First-principles data

Ca2PI (space group R-3m, No. 166) by G0W0@r2SCAN (with r2SCAN's spin-orbit coupling added) => calculated minimum direct band gap (G0W0+SOC) 3.34 eV, calculated difference between the direct and fundamental band gaps (G0W0+SOC) 0.33 eV
SrMgH4 (space group Cmc21) by G0W0@r2SCAN (with r2SCAN's spin-orbit coupling added) => calculated minimum direct band gap (G0W0+SOC) 5.46 eV, calculated difference between the direct and fundamental band gaps (G0W0+SOC) 0.55 eV
Na2LiAuTe2 (space group Pmc2_1, No. 26) by G0W0@r2SCAN (with r2SCAN's spin-orbit coupling added) => calculated minimum direct band gap (G0W0+SOC) 1.84 eV, calculated difference between the direct and fundamental band gaps (G0W0+SOC) 0.00 eV
KNaO (space group P4/nmm, No. 129) by G0W0@r2SCAN => calculated minimum direct band gap (G0W0+SOC) 4.91 eV, calculated difference between the direct and fundamental band gaps (G0W0+SOC) 0.11 eV
rock-salt TlBr by G0W0@r2SCAN (with r2SCAN's spin-orbit coupling added) => calculated minimum direct band gap (G0W0+SOC) 3.22 eV, calculated difference between the direct and fundamental band gaps (G0W0+SOC) 0.00 eV
Ge3Si2H2I2 (space group P-3m1, No. 164) by G0W0@r2SCAN (with r2SCAN's spin-orbit coupling added) => calculated minimum direct band gap (G0W0+SOC) 2.01 eV, calculated difference between the direct and fundamental band gaps (G0W0+SOC) 0.00 eV
Li4Si2B2O9 (space group P1, No. 1) by G0W0@r2SCAN => calculated minimum direct band gap (G0W0+SOC) 10.00 eV, calculated difference between the direct and fundamental band gaps (G0W0+SOC) 0.26 eV
Li3YBi2Se2S4 (space group P-3m1, No. 164) by G0W0@r2SCAN (with r2SCAN's spin-orbit coupling added) => calculated minimum direct band gap (G0W0+SOC) 1.51 eV, calculated difference between the direct and fundamental band gaps (G0W0+SOC) 0.04 eV
CdGa2Ge2Te2Br2 (space group P-3m1, No. 164) by G0W0@r2SCAN (with r2SCAN's spin-orbit coupling added) => calculated minimum direct band gap (G0W0+SOC) 1.34 eV, calculated difference between the direct and fundamental band gaps (G0W0+SOC) 0.00 eV
anti-K2NiF4-type Sr4Sb2O by G0W0@r2SCAN (with r2SCAN's spin-orbit coupling added) => calculated minimum direct band gap (G0W0+SOC) 2.06 eV, calculated difference between the direct and fundamental band gaps (G0W0+SOC) 0.15 eV
Li2PtH4 (space group I4/mmm, No. 139) by G0W0@r2SCAN (with r2SCAN's spin-orbit coupling added) => calculated minimum direct band gap (G0W0+SOC) 2.10 eV, calculated difference between the direct and fundamental band gaps (G0W0+SOC) 0.00 eV
Ba2AuN (space group P-3m1, No. 164) by G0W0@r2SCAN (with r2SCAN's spin-orbit coupling added) => calculated minimum direct band gap (G0W0+SOC) 0.96 eV, calculated difference between the direct and fundamental band gaps (G0W0+SOC) 0.00 eV
ordered KSn0.5Ge0.5H3 (space group P2_1/m, No. 11) by G0W0@r2SCAN (with r2SCAN's spin-orbit coupling added) => calculated minimum direct band gap (G0W0+SOC) 3.81 eV, calculated difference between the direct and fundamental band gaps (G0W0+SOC) 0.00 eV
LiSbSe2 (space group P-3m1, No. 164) by G0W0@r2SCAN (with r2SCAN's spin-orbit coupling added) => calculated minimum direct band gap (G0W0+SOC) 1.09 eV, calculated difference between the direct and fundamental band gaps (G0W0+SOC) 0.02 eV
CsAuS (space group Cmcm) by G0W0@r2SCAN (with r2SCAN's spin-orbit coupling added) => calculated minimum direct band gap (G0W0+SOC) 3.50 eV, calculated difference between the direct and fundamental band gaps (G0W0+SOC) 0.24 eV
Tl4BaCl6 (space group P4/mmm, No. 123) by G0W0@r2SCAN (with r2SCAN's spin-orbit coupling added) => calculated minimum direct band gap (G0W0+SOC) 4.04 eV, calculated difference between the direct and fundamental band gaps (G0W0+SOC) 0.00 eV
Bi2O2Se (space group P-3, No. 147) by G0W0@r2SCAN (with r2SCAN's spin-orbit coupling added) => calculated minimum direct band gap (G0W0+SOC) 2.09 eV, calculated difference between the direct and fundamental band gaps (G0W0+SOC) 0.14 eV
BaIrTlH6 (space group F-43m) by G0W0@r2SCAN (with r2SCAN's spin-orbit coupling added) => calculated minimum direct band gap (G0W0+SOC) 3.27 eV, calculated difference between the direct and fundamental band gaps (G0W0+SOC) 0.04 eV
BaIn2Te4 (space group Cccm, No. 66) by G0W0@r2SCAN (with r2SCAN's spin-orbit coupling added) => calculated minimum direct band gap (G0W0+SOC) 2.12 eV, calculated difference between the direct and fundamental band gaps (G0W0+SOC) 0.35 eV
RbTlI2 (space group P4/mmm) by G0W0@r2SCAN (with r2SCAN's spin-orbit coupling added) => calculated minimum direct band gap (G0W0+SOC) 3.63 eV, calculated difference between the direct and fundamental band gaps (G0W0+SOC) 0.00 eV
Pb2(CO3)I2 (space group P4/mbm) by G0W0@r2SCAN (with r2SCAN's spin-orbit coupling added) => calculated minimum direct band gap (G0W0+SOC) 2.84 eV, calculated difference between the direct and fundamental band gaps (G0W0+SOC) 0.00 eV
CsKAu2S2 (space group Amm2) by G0W0@r2SCAN (with r2SCAN's spin-orbit coupling added) => calculated minimum direct band gap (G0W0+SOC) 3.57 eV, calculated difference between the direct and fundamental band gaps (G0W0+SOC) 0.30 eV
RbAu3Se2 (space group P-3m1, No. 164) by G0W0@r2SCAN (with r2SCAN's spin-orbit coupling added) => calculated minimum direct band gap (G0W0+SOC) 2.55 eV, calculated difference between the direct and fundamental band gaps (G0W0+SOC) 0.54 eV
NbS2Br2 (space group C2/m) by G0W0@r2SCAN (with r2SCAN's spin-orbit coupling added) => calculated minimum direct band gap (G0W0+SOC) 2.68 eV, calculated difference between the direct and fundamental band gaps (G0W0+SOC) 0.03 eV
RbBiS2 (space group R-3m) by G0W0@r2SCAN (with r2SCAN's spin-orbit coupling added) => calculated minimum direct band gap (G0W0+SOC) 2.09 eV, calculated difference between the direct and fundamental band gaps (G0W0+SOC) 0.36 eV
LiGeTaO5 (space group Cc, No. 9) by G0W0@r2SCAN (with r2SCAN's spin-orbit coupling added) => calculated minimum direct band gap (G0W0+SOC) 6.25 eV, calculated difference between the direct and fundamental band gaps (G0W0+SOC) 0.00 eV
Ba3Al2N4 (space group Pnna, No. 52) by G0W0@r2SCAN (with r2SCAN's spin-orbit coupling added) => calculated minimum direct band gap (G0W0+SOC) 2.89 eV, calculated difference between the direct and fundamental band gaps (G0W0+SOC) 0.09 eV
Zn2SeCl2 (space group I-4m2, No. 119) by G0W0@r2SCAN (with r2SCAN's spin-orbit coupling added) => calculated minimum direct band gap (G0W0+SOC) 4.30 eV, calculated difference between the direct and fundamental band gaps (G0W0+SOC) 0.00 eV
Li2BaSnSe4 (space group I-42m, No. 121) by G0W0@r2SCAN (with r2SCAN's spin-orbit coupling added) => calculated minimum direct band gap (G0W0+SOC) 3.28 eV, calculated difference between the direct and fundamental band gaps (G0W0+SOC) 0.00 eV
Rb4V2O7 (space group P-3m1, No. 164) by G0W0@r2SCAN (with r2SCAN's spin-orbit coupling added) => calculated minimum direct band gap (G0W0+SOC) 6.18 eV, calculated difference between the direct and fundamental band gaps (G0W0+SOC) 0.00 eV
GaTeCl (space group Pnnm, No. 58) by G0W0@r2SCAN (with r2SCAN's spin-orbit coupling added) => calculated minimum direct band gap (G0W0+SOC) 3.38 eV, calculated difference between the direct and fundamental band gaps (G0W0+SOC) 0.00 eV
ilmenite-type TiSnO3 by G0W0@r2SCAN (with r2SCAN's spin-orbit coupling added) => calculated minimum direct band gap (G0W0+SOC) 3.28 eV, calculated difference between the direct and fundamental band gaps (G0W0+SOC) 0.43 eV